Relaxed structures from a DFT study of the aqueous cleavage of the Sc-N bond of Sc(OH)2(H2O)-NHSc(OH)2(H2O) (a cluster model of ScN) by H2O2 (keeping its O-O bond); 3 further explicit waters

They can include metastable forms and fragments. Learned potentials proposed many of the starting structures.

An intermediate (17 H, 1 N, 11 O and 2 Sc atoms, singlet), relaxed in B3LYP-D4 in a continuum of water:
31
pbc="F F F"
O 0.695 1.79 2.052
Sc 0.514 1.729 -0.196
O -1.525 1.09 0.381
O 0.004 1.451 -2.153
N 1.353 -0.299 -0.114
Sc 0.08 -2.049 -0.516
O 1.497 -3.445 -0.289
O -0.118 -1.074 -2.484
O -1.088 -3.678 -1.636
O -1.766 -1.415 0.209
O -0.912 -2.051 1.247
O -0.586 3.734 0.017
O 2.161 2.802 -0.378
O -0.529 -0.281 3.154
H 0.276 1.008 2.521
H -1.871 1.39 1.234
H 0.507 1.901 -2.846
H -0.093 -0.045 -2.436
H 1.808 -0.446 0.792
H 1.376 -4.387 -0.111
H -0.853 -1.321 -3.064
H -1.534 3.764 -0.187
H -2.056 -3.614 -1.621
H 2.117 -0.326 -0.799
H -1.657 0.057 0.354
H -0.882 -4.602 -1.423
H -0.197 4.506 -0.424
H 1.594 1.871 2.402
H 2.389 3.646 0.033
H -0.041 -0.737 3.855
H -0.664 -0.969 2.427

An intermediate (17 H, 1 N, 11 O and 2 Sc atoms, singlet), relaxed in B3LYP-D4 in a continuum of water:
31
pbc="F F F"
O 0.69 1.844 2.083
Sc 0.414 1.706 -0.168
O -1.506 1.088 0.41
O 0.007 1.408 -2.161
N 1.343 -0.308 -0.074
Sc 0.13 -2.059 -0.533
O 1.499 -3.464 -0.312
O -0.031 -1.1 -2.485
O -1.133 -3.636 -1.603
O -1.813 -1.341 0.171
O -0.955 -1.979 1.185
O -0.618 3.769 -0.047
O 2.087 2.795 -0.351
O -0.427 -0.301 3.214
H 0.317 1.052 2.566
H -1.907 1.426 1.222
H 0.555 1.851 -2.823
H -0.036 -0.06 -2.434
H 1.76 -0.437 0.853
H 1.384 -4.424 -0.294
H -0.738 -1.367 -3.091
H -1.566 3.809 -0.25
H -2.088 -3.474 -1.659
H 2.139 -0.285 -0.72
H -1.709 -0.272 0.33
H -1.039 -4.557 -1.31
H -0.213 4.508 -0.528
H 1.602 1.948 2.393
H 2.332 3.588 0.143
H 0.145 -0.802 3.814
H -0.626 -0.923 2.459

The products' complex (17 H, 1 N, 11 O and 2 Sc atoms, singlet), relaxed in B3LYP-D4 in a continuum of water:
31
pbc="F F F"
O 1.105 1.504 -0.507
Sc -0.866 1.73 -0.004
O -0.734 3.438 1.009
O -0.856 0.383 1.523
N -3.205 1.98 0.093
Sc 1.599 -2.296 -0.07
O 2.09 -4.11 -0.714
O -0.083 -2.019 1.306
O 0.257 -1.848 -1.535
O 3.123 -1.075 -0.616
O 2.457 -0.359 0.487
O 2.605 -2.961 1.893
O -1.4 0.073 -1.387
O -1.14 2.945 -1.945
H 1.931 0.426 0.03
H -1.467 3.947 1.378
H -0.741 0.705 2.427
H -0.41 -1.038 1.421
H -3.511 2.85 -0.349
H 2.812 -4.645 -0.358
H 0.02 -2.379 2.199
H 0.551 -1.934 -2.453
H -3.741 1.229 -0.349
H -3.522 2.025 1.065
H -2.285 -0.318 -1.4
H 3.375 -3.545 1.812
H 2.87 -2.264 2.514
H 1.511 1.957 -1.259
H -0.734 -0.714 -1.458
H -0.912 2.505 -2.779
H -0.698 3.809 -1.976

The reactants' complex (17 H, 1 N, 11 O and 2 Sc atoms, singlet), relaxed in B3LYP-D4 in a continuum of water:
31
pbc="F F F"
O 1.491 1 -1.67
Sc -0.153 1.575 -0.619
O -2.032 1.558 0.613
O 0.228 3.464 -0.185
N 0.718 0.6 1.163
Sc 0.014 -1.414 1.579
O -1.874 -0.693 1.868
O 0.253 -2.271 3.354
O -0.358 -2.329 -0.22
O 2.503 -1.322 -1.343
O 1.577 -2.201 -2.019
O -1.262 -0.205 -1.45
O 2.157 -2.068 1.198
O -1.297 2.409 -2.402
H 1.596 1.286 -2.589
H -2.114 2.285 1.249
H -0.422 4.177 -0.134
H -2.053 0.692 1.161
H 1.739 0.637 1.1
H -2.276 -0.688 2.748
H -0.436 -2.227 4.03
H 0.471 1.201 1.955
H -0.906 -3.123 -0.304
H 2.101 -0.381 -1.494
H 0.836 -2.308 -1.343
H -0.986 -1.084 -1.036
H -2.226 -0.162 -1.36
H 2.422 -1.777 0.281
H 2.841 -1.741 1.801
H -1.03 3.265 -2.771
H -1.522 1.845 -3.158

An intermediate (17 H, 1 N, 11 O and 2 Sc atoms, singlet), relaxed in B3LYP-D4 in a continuum of water:
31
pbc="F F F"
O -2.854 3.135 0.192
Sc -1.404 1.813 -0.139
O -1.895 1.225 -2.033
O -0.829 2.216 1.991
N -1.483 -0.311 0.396
Sc 0.133 -1.586 -0.374
O 1.326 -1.392 1.283
O -0.725 -1.015 -2.324
O -0.695 -3.338 -0.085
O 1.613 0.113 -1.017
O 2.799 0.131 -0.192
O 0.502 2.348 -0.626
O 1.697 -2.655 -1.633
O 0.905 0.535 3.053
H -3.55 3.277 -0.465
H -1.887 1.834 -2.784
H -1.548 2.324 2.632
H 1.621 -2.187 1.751
H -2.362 -0.697 0.036
H -0.162 1.597 2.415
H -0.14 -1.029 -3.096
H -1.53 -0.434 1.412
H -0.319 -4.22 -0.206
H 1.195 1.059 -0.86
H 2.479 -0.459 0.557
H -1.195 -0.096 -2.314
H 1.016 2.877 0.001
H 1.08 -0.201 2.392
H 2.56 -2.225 -1.742
H 1.767 0.947 3.214
H 1.886 -3.586 -1.437
